Calculated properties

Crystal	Symmetry	Functional	Result
F6FeKPd	Pnma, orthorhombic	r²SCAN+U	energy of formation -2.35 eV/atom
AsCl6Cs3	Fm-3m, cubic	r²SCAN+rVV10	density 3.16 g/cm³; energy above competing phases 91 meV/atom; cohesive energy 3.06 eV/atom